Relaxed structures from a DFT study of Al on Hf's site next to F on O's site in HfZrO4 (Pc); polar orthorhombic phase, Hf and Zr in alternate (001) planes, on the O site with 2 Hf and 1 Zr at a mean 2.11 Å

They can include metastable forms, forms that only their symmetry keeps from distorting, and reference structures, such as a clean host or a free molecule. Many lattices were held, and may come from another functional. Learned potentials proposed many of the starting structures, and made any amorphous part.

A supercell with the defect (1 Al, 1 F, 23 Hf, 95 O and 24 Zr atoms, charge -1, net moment 1 μB), relaxed in HSE06:
144
Lattice="-5.2731 -10.1022 5.0861 -5.25 5.0511 -10.1482 5.2808 -5.0511 -10.1641" pbc="T T T"
Zr -0.102 -1.132 -17.82
O -1.387 -4.864 -16.484
O -1.378 0.189 -16.544
O -0.71 -2.188 -15.974
Hf -2.45 -6.233 -15.228
Hf 0.183 -3.858 -15.235
Hf -2.425 -1.169 -15.249
Al -4.799 -8.944 -14.973
O -3.816 -5.238 -13.958
O -1.189 -4.866 -13.964
O -3.808 -0.191 -13.965
O -1.187 0.182 -13.996
O -4.533 -7.928 -13.401
O -1.915 -7.221 -13.416
O -4.555 -2.885 -13.429
O 0.693 -2.871 -13.434
O -1.924 -2.174 -13.44
Zr -5.388 -6.261 -12.66
Zr -0.15 -6.236 -12.686
Zr -2.774 -3.863 -12.685
Zr 2.471 -3.893 -12.708
Zr -0.148 -1.179 -12.704
Zr -2.793 1.191 -12.698
Zr -2.734 -8.902 -12.638
O 3.677 -5.056 -11.582
O -4.017 -10.273 -11.404
O -1.367 -9.952 -11.384
O -4.042 -5.229 -11.397
O 1.147 -5.201 -11.411
O -1.432 -4.869 -11.4
O -4.036 -0.176 -11.404
O -1.416 0.187 -11.424
O -3.341 -7.896 -10.853
O -5.972 -7.252 -10.851
O -0.732 -7.266 -10.878
O -3.353 -2.839 -10.885
O 1.954 -2.846 -10.886
O -5.983 -2.202 -10.855
O -0.711 -2.193 -10.891
O -3.357 2.229 -10.909
Hf 0.198 -8.941 -10.151
Hf 2.831 -6.218 -10.168
Hf 0.181 -3.861 -10.151
Hf -2.444 -1.169 -10.151
Hf -2.386 -11.298 -10.098
Hf -5.058 -8.934 -10.143
Hf -2.435 -6.226 -10.124
Hf -5.082 -3.88 -10.132
Hf -5.068 1.176 -10.138
O 4.225 -4.836 -9.05
O -3.837 -10.298 -8.872
O -3.816 -5.213 -8.881
O 1.487 -5.197 -8.899
O -6.449 -4.875 -8.874
O -1.163 -4.865 -8.884
O -3.798 -0.163 -8.877
O -6.434 0.183 -8.874
O -1.174 0.172 -8.898
O -1.267 -9.745 -8.835
O 0.735 -7.885 -8.366
O 0.736 -2.844 -8.377
O -1.915 -2.195 -8.372
O -4.531 2.214 -8.37
O -1.914 -12.289 -8.332
O -4.543 -7.926 -8.339
O -7.177 -7.241 -8.344
O -1.947 -7.179 -8.303
O 3.369 -7.189 -8.347
O -4.554 -2.861 -8.348
O -7.212 -2.167 -8.303
Zr -0.134 -11.247 -7.735
Zr -2.783 -8.927 -7.583
Zr 2.508 -8.882 -7.596
Zr -5.423 -6.236 -7.606
Zr -0.149 -6.243 -7.602
Zr -2.781 -3.865 -7.597
Zr 2.509 -3.86 -7.635
Zr -5.416 -1.185 -7.59
Zr -0.161 -1.191 -7.605
Zr -2.769 1.209 -7.583
Zr -8.122 -3.842 -7.525
O -1.425 0.137 -6.356
O -4.066 -10.28 -6.313
O 1.248 -10.281 -6.343
O -1.412 -10.09 -6.293
O -4.051 -5.238 -6.326
O 1.228 -5.229 -6.337
O -6.703 -4.883 -6.317
O -1.414 -4.884 -6.322
O -4.056 -0.167 -6.329
O -9.427 -5.147 -6.225
O -3.342 -7.923 -5.767
O 1.907 -7.898 -5.796
O -0.732 -7.306 -5.82
O -5.985 -7.245 -5.799
O 1.922 -2.856 -5.811
O -3.369 -2.85 -5.816
O -6.002 -2.21 -5.79
O -0.729 -2.228 -5.836
O -3.355 2.205 -5.784
F -0.651 -12.646 -5.656
O -8.66 -2.872 -5.688
Hf 0.188 -8.964 -5.074
Hf -5.099 -8.91 -5.069
Hf -7.735 -6.216 -5.062
Hf -2.444 -6.237 -5.065
Hf -5.086 -3.878 -5.058
Hf 0.188 -3.869 -5.061
Hf -2.45 -1.186 -5.07
Hf -2.519 -11.282 -5.003
O -1.191 0.172 -3.857
O -3.826 -10.281 -3.799
O -1.189 -9.942 -3.8
O -9.032 -5.171 -3.779
O -3.808 -5.226 -3.811
O -6.437 -4.872 -3.788
O -1.175 -4.905 -3.811
O -3.841 -0.199 -3.815
O -1.928 -12.265 -3.251
O -4.549 -7.929 -3.28
O -7.191 -7.236 -3.312
O -1.921 -7.243 -3.269
O -4.564 -2.871 -3.276
O 0.701 -2.871 -3.283
O -1.913 -2.225 -3.331
Zr -2.776 -8.913 -2.512
Zr -5.415 -6.254 -2.532
Zr -0.148 -6.249 -2.525
Zr -2.777 -3.86 -2.527
Zr -0.17 -1.148 -2.483
O -1.423 -4.889 -1.252
O -4.053 -10.289 -1.235
O -1.423 -9.924 -1.241
O -4.046 -5.256 -1.248
O -6.035 -7.349 -0.829
O -3.356 -7.901 -0.728
O -3.378 -2.839 -0.749
O -0.743 -2.25 -0.731
Hf -2.459 -11.277 0.029
Hf -5.083 -8.932 0.016
Hf -2.46 -6.23 0.021
O -3.83 -10.306 1.322
O -3.799 -5.162 1.267
O -4.55 -7.942 1.777
